* BaTiF6 [#166]: r2SCAN+SOC E_f -3.98 eV/atom
* Hg2ZnSSe2 [#156]: r2SCAN lowest optical-branch frequency at the BZ center (negative for an imaginary mode) 14.34 1/cm
* B5P3AsSb [R3m]: MS1 conduction-band effective mass 0.34 m_e
* chalcopyrite CdSnAs2 [I-42d]: SG4 V/N 27.9 Å^3/atom
* CaPt3B [#99]: SevenNet-l3i5 (machine-learned potential) elastic stiffness constant C44 5.24 GPa, νH 0.428
* Sc3In3GaN7 [#160]: PET-OMAD-S (machine-learned potential) elastic stiffness constant C44 91.74 GPa, νH 0.269, polycrystalline P-wave velocity 7.019 km s⁻¹, polycrystalline shear wave velocity 3.943 km s⁻¹, θD from the mean sound velocity 578.5 K
* Sr2HfZrO6 [#6]: r2SCAN+rVV10 V/N 18.3 Å^3/atom
* W2CrS4Se2 [#156]: HSE06 computed bandgap energy 1.08 eV